First-principles data

SiO2(101)-supported Re_2 (α-cristobalite phase, 2.4 –OSiMe3 and 2.4 –OH per nm² of surface) (lowest-energy geometry found, no chemical reaction with the support) was studied in HSE06+D3(BJ)//r2SCAN+rVV10 (remark: the same calculation in r2SCAN+rVV10 missed its lab check; an atom lies within the surface; may include a change of the surface itself; rests on an intact structure that is metastable against reacting with the surface), where its binding energy per atom relative to isolated adatoms (positive = bound) equals 1.30 eV and its reaction energy for cluster(N) → cluster(N−1) + isolated adatom, all adsorbed equals 2.61 eV.